Crystal & Space group & Case & Functional & Remark & Result \\
\hline
rhombohedral Ca2AgO6I & R3 & neutral vacancy on the Ca sublattice (site 2 of 2), supercell of 30 atoms & GGA-PBEsol & doubtful: the moment doesn't fit the electron count, so bands are partly filled on this k-mesh & cell spin magnetic moment 0.566 Bohr magnetons; maximum spin magnetic moment on a single atom 0.129 Bohr magnetons \\
KCeS2 & R-3m & La substituting for Ce, 1 in 7 & GGA-PBEsol & - & cell spin magnetic moment 6 Bohr magnetons; maximum spin magnetic moment on a single atom 0.901 Bohr magnetons \\
NaFeS2O8 & C2/m & neutral Fe-on-S antisite, 36-atom cell & LDA & not the ground state & cell spin magnetic moment 17 Bohr magnetons; maximum spin magnetic moment on a single atom 4.098 Bohr magnetons \\
monoclinic Co2P2O7 & P21/c & neutral vacancy on the O sublattice (site 3 of 4), supercell of 44 atoms & GGA-PBEsol & not the ground state & cell spin magnetic moment 24 Bohr magnetons; maximum spin magnetic moment on a single atom 2.563 Bohr magnetons \\
rhombohedral ScZn2SbO6 & R3 & neutral vacancy on the Zn sublattice (site 2 of 2), supercell of 40 atoms & GGA-PBEsol & - & cell spin magnetic moment 2 Bohr magnetons; maximum spin magnetic moment on a single atom 0.166 Bohr magnetons \\
rock-salt MgSe & Fm-3m & V substituting for Mg, 1 in 16 & SOGGA & - & cell spin magnetic moment 3 Bohr magnetons; maximum spin magnetic moment on a single atom 2.504 Bohr magnetons \\
CaAl2O4 & P21/m & Re substituting for Al (site 1 of 2), 1 in 8 & r²SCAN & - & cell spin magnetic moment 2 Bohr magnetons \\
Tl2HgSiTe4 & I-42m & neutral H interstitial, 32-atom cell & GGA-PBEsol & doubtful & cell spin magnetic moment 0.410 Bohr magnetons; maximum spin magnetic moment on a single atom 0.044 Bohr magnetons \\
monoclinic AgNCO & P21/m & Sn substitutional on N, 1 in every 8 substituted & r2SCAN+D3(BJ) & - & cell spin magnetic moment 1 Bohr magnetons; maximum spin magnetic moment on a single atom 0.101 Bohr magnetons \\
tetragonal In4N2PAs & P-42m & Si substitutional on P, 1 in every 4 substituted & HSE06 & doubtful & cell spin magnetic moment 0.250 Bohr magnetons; maximum spin magnetic moment on a single atom 0.034 Bohr magnetons \\
KMnCl3 & P-1 & Cr substituting for Mn, 1 in 6 & GGA-PBEsol & - & cell spin magnetic moment 1 Bohr magnetons; maximum spin magnetic moment on a single atom 4.160 Bohr magnetons \\
monoclinic HfPt4Ni3 & C2/m & - & r2SCAN+rVV10 & doubtful & cell spin magnetic moment 11.12 Bohr magnetons \\
rhombohedral PbB2ZrO6 & R-3 & neutral B self-interstitial, supercell of 30 atoms & BEEF-vdW & - & cell spin magnetic moment 1 Bohr magnetons; maximum spin magnetic moment on a single atom 0.170 Bohr magnetons \\
Pb3O4 & P42/mbc & As substituting for O (site 2 of 2), 1 in 16 & r²SCAN & - & cell spin magnetic moment 0.999 Bohr magnetons; maximum spin magnetic moment on a single atom 0.325 Bohr magnetons \\
y-Y2Si2O7 & - & Ta substitutional on Y, 1 in every 8 substituted & GGA-PBEsol & - & cell spin magnetic moment 2 Bohr magnetons \\
Cs2PtCl2Br2 & Pmm2 & Te substituting for Br, 1 in 8 & GGA-PBEsol & - & cell spin magnetic moment 1 Bohr magnetons; maximum spin magnetic moment on a single atom 0.320 Bohr magnetons \\
rhombohedral Fr3K2AgSb2 & R-3m & neutral Sb antisite on the Ag site, supercell of 32 atoms & GGA-PBEsol & doubtful: the moment doesn't fit the electron count, so bands are partly filled on this k-mesh & cell spin magnetic moment 1.256 Bohr magnetons; maximum spin magnetic moment on a single atom 0.141 Bohr magnetons \\
zinc-blende ZnS & F-43m & Sc substituting for Zn, 1 in 27 & GGA-PBEsol & doubtful: the moment doesn't fit the electron count, so bands are partly filled on this k-mesh & cell spin magnetic moment 0.750 Bohr magnetons; maximum spin magnetic moment on a single atom 0.405 Bohr magnetons \\
infinite-layer SrCuO2 & P4/mmm & Mo substituting for Sr, 1 in 8 & MGGAC & doubtful & cell spin magnetic moment 2.041 Bohr magnetons \\
LuCuPbSe3 & Cmcm & Zr substituting for Lu, 1 in 6 & GGA-PBEsol & doubtful & cell spin magnetic moment 0.243 Bohr magnetons; maximum spin magnetic moment on a single atom 0.067 Bohr magnetons \\
GaAl7As4Sb4 & R3m & neutral As vacancy (site 1 of 4), 48-atom cell & GGA-PBEsol & doubtful: the moment doesn't fit the electron count, so bands are partly filled on this k-mesh & cell spin magnetic moment 1.126 Bohr magnetons; maximum spin magnetic moment on a single atom 0.107 Bohr magnetons \\
wolframite-type GaTaO4 & - & Y substitutional on Ta, 1 in every 4 substituted & r²SCAN & - & cell spin magnetic moment 2 Bohr magnetons; maximum spin magnetic moment on a single atom 0.316 Bohr magnetons \\
orthorhombic KH2N & P21212 & neutral N self-interstitial, supercell of 32 atoms & r²SCAN & - & cell spin magnetic moment 1 Bohr magnetons \\
orthorhombic CaTiO3 & Pnma & Ta substituting for Ti, 1 in 8 & GGA-PBEsol & doubtful & cell spin magnetic moment 0.162 Bohr magnetons; maximum spin magnetic moment on a single atom 0.021 Bohr magnetons \\
tetragonal MnGa2O4 & I-4 & neutral vacancy on the Ga sublattice (site 1 of 2), supercell of 35 atoms & r²SCAN & - & cell spin magnetic moment 22 Bohr magnetons; maximum spin magnetic moment on a single atom 4.234 Bohr magnetons \\
tetragonal FeCoSn4 & I422 & neutral vacancy on the Sn sublattice, supercell of 24 atoms & GGA-PBEsol & doubtful & cell spin magnetic moment 6.217 Bohr magnetons \\
monoclinic Ga4Al3N5P2 & Cm & neutral vacancy on the Al sublattice (site 1 of 3), supercell of 28 atoms & HSE06 & doubtful: the moment doesn't fit the electron count, so bands are partly filled on this k-mesh & cell spin magnetic moment 0.500 Bohr magnetons; maximum spin magnetic moment on a single atom 0.087 Bohr magnetons \\
tetragonal ZnInAlTe4 & I-4 & Zr substitutional on In, 1 in every 5 substituted & LDA & - & cell spin magnetic moment 0.926 Bohr magnetons; maximum spin magnetic moment on a single atom 0.654 Bohr magnetons \\
alpha-cristobalite SiO2 & P41212 & Au substituting for Si, 12.5% Au & r²SCAN & - & cell spin magnetic moment 1 Bohr magnetons; maximum spin magnetic moment on a single atom 0.251 Bohr magnetons \\
Be2Hg2STe3 & Pmm2 & neutral S vacancy, 32-atom cell & GGA-PBEsol & doubtful & cell spin magnetic moment 0.400 Bohr magnetons; maximum spin magnetic moment on a single atom 0.057 Bohr magnetons \\
monoclinic H2CuSe2O6 & P21/c & Cr substitutional on Cu, 1 in every 4 substituted & r²SCAN & not the ground state & cell spin magnetic moment 5 Bohr magnetons \\
triclinic RbSbS2 & P-1 & neutral vacancy on the Rb sublattice (site 1 of 2), supercell of 32 atoms & LDA & - & cell spin magnetic moment 1.002 Bohr magnetons; maximum spin magnetic moment on a single atom 0.123 Bohr magnetons \\